Computed values

With r2SCAN+rVV10, we obtain for AlMe2Cl adsorbed on hydroxylated monoclinic HfO2(-111), with 2.3 terminal OH and 2.3 bridging OH per nm² (non-dissociative adsorption, θ = 0.76 nm⁻²) a total Bader charge summed over the adsorbate atoms, net of nuclear charge of 0.09 e and an adsorption-induced vacuum level shift of 0.45 eV.
Calculations on CH3C/NiSi(111) with mixed Ni/Si termination with rev-vdW-DF2 yield a q_Bader(ads) of -1.60 e, a work function shift on adsorption at 1 adsorbate per 1.16 nm² of -0.22 eV and a largest harmonic frequency of the adsorbed species of 2992 cm⁻¹.
Calculations on C2H6 adsorbed on Ru(0001) precovered with 11.8 O per nm² (1.02 nm² cell) with rev-vdW-DF2 yield a q_Bader(ads) of 0.01 e, a change in surface work function after adsorption of -0.11 eV and a largest harmonic frequency of the adsorbed species of 3015 cm⁻¹.
Calculations on Ir(C2H4)(CO)3 adsorbed on the Ir (111) facet with rev-vdW-DF2 (remark: a ligand is bound by another atom than usual; some starts fell apart, so it may be short-lived) yield a q_Bader(ads) of -0.43 e, a work function shift on adsorption at 1 adsorbate per 1.03 nm² of -0.28 eV and a largest harmonic frequency of the adsorbed species of 3137 cm⁻¹.
Calculations on IrCl adsorbed on Si-terminated IrSi(011) (axes b < a < c) with rev-vdW-DF2 yield a q_Bader(ads) of -1.01 e, a work function shift on adsorption at 1 adsorbate per 1.57 nm² of 0.27 eV and a largest harmonic frequency of the adsorbed species of 333 cm⁻¹.
With r2SCAN+rVV10, we obtain for atomic Cl adsorbed on 4H-SiC(0001), with one H on each top Si atom (θ = 1.02 nm⁻²) (remark: at best metastable, as a reacted form is lower in r2SCAN+rVV10; a bond of the surface opens) a total Bader charge summed over the adsorbate atoms, net of nuclear charge of -0.76 e, an adsorption-induced vacuum level shift of 0.10 eV and an adsorbate spin magnetic moment from Hirshfeld partitioning (absolute value) of 0.03 Bohr magnetons.
Calculations on Mo(C6H6)(CO)2 adsorbed on Mo(110) already carrying 11.4 O adatoms per square nanometre (1.75 nm² surface supercell) with rev-vdW-DF2 (remark: the layer rearranges into a higher form than its reference, and a lower one may exist; the layer has a lower arrangement that the search missed) yield a q_Bader(ads) of -1.13 e, a change in surface work function after adsorption of -0.99 eV and a largest harmonic frequency of the adsorbed species of 3129 cm⁻¹.
With r2SCAN+rVV10, we obtain for SiMe3Cl adsorbed on α-cristobalite SiO2(101) with 4.9 Si-CH3 per nm² (non-dissociative adsorption, θ = 0.61 nm⁻²) a total Bader charge summed over the adsorbate atoms, net of nuclear charge of 0.01 e and an adsorption-induced vacuum level shift of 0.00 eV.
With r2SCAN+rVV10, we obtain for SiMe3(NHSiMe3) adsorbed on bare Ta(110) (coverage 0.81 per nm², intact) a total Bader charge summed over the adsorbate atoms, net of nuclear charge of -0.20 e and a Φ(with adsorbate) − Φ(without adsorbate) of -1.60 eV.
With r2SCAN+rVV10, we obtain for TiN(111) with a full layer of O in place of the next N layer, with adsorbed MoCl5 (non-dissociative adsorption, θ = 1.08 nm⁻²) (remark: an idealized termination; a bond of the surface opens) a total Bader charge summed over the adsorbate atoms, net of nuclear charge of -0.61 e, a Φ(with adsorbate) − Φ(without adsorbate) of 0.08 eV and an adsorbate spin magnetic moment from Hirshfeld partitioning (absolute value) of 1.96 Bohr magnetons.
Calculations on atomic Si adsorbed on Si-terminated tetragonal MoSi2(112) with rev-vdW-DF2 yield a q_Bader(ads) of 0.01 e, a work function shift on adsorption at 1 adsorbate per 1.24 nm² of 0.06 eV and a largest harmonic frequency of the adsorbed species of 241 cm⁻¹.
With r2SCAN+rVV10, we obtain for HfCp(NMe2)3 adsorbed on bare rutile SnO2(110) (coverage 0.78 per nm², intact) (remark: partly dissociated, with a bond stretched by over 18%; electrons probably enter the slab's conduction band, so it's sensitive to the cell and method; a lower structure may have been missed; at best metastable, as a reacted form is lower in r2SCAN+rVV10) a total Bader charge summed over the adsorbate atoms, net of nuclear charge of 1.41 e and an adsorption-induced vacuum level shift of -2.83 eV.
Calculations on BH3 on the 2×1 reconstructed Si(100) surface terminated by one H per dimer atom (non-dissociative adsorption, θ = 0.85 nm⁻²) with r2SCAN+rVV10 yield a total Bader charge summed over the adsorbate atoms, net of nuclear charge of -0.03 e and an adsorption-induced vacuum level shift of 0.26 eV.
With r2SCAN+rVV10, we obtain for Si(OEt)4 adsorbed on bare Cu(111) (non-dissociative adsorption, θ = 0.67 nm⁻²) a total Bader charge summed over the adsorbate atoms, net of nuclear charge of -0.07 e and a Φ(with adsorbate) − Φ(without adsorbate) of -1.50 eV.
With r2SCAN+rVV10, we obtain for SiCl4 adsorbed on W(110)-(2×1)-O with 0.5 ML O in threefold hollows (non-dissociative adsorption, θ = 0.88 nm⁻²) (remark: at best metastable, as a reacted form is lower in r2SCAN+rVV10) a total Bader charge summed over the adsorbate atoms, net of nuclear charge of 0.00 e and a Φ(with adsorbate) − Φ(without adsorbate) of -0.29 eV.
Calculations on SiH4 adsorbed on bare TaC(100) (coverage 0.78 per nm², intact) with r2SCAN+rVV10 yield a total Bader charge summed over the adsorbate atoms, net of nuclear charge of 0.13 e and a Φ(with adsorbate) − Φ(without adsorbate) of 0.09 eV.